DFT results

[rev-vdW-DF2//r²SCAN+rVV10] clean surface of amorphous Al2O3, reaction Al* + Hhfac(g) → Al(hfac)* + H* (on O) at a top Al atom (originally bonded to 3 O), surface unit cell of 1.11 nm² (remark: not checked against measurements; one patch of a glass that a learned potential made): reaction energy of the ligand's uptake = -2.87 eV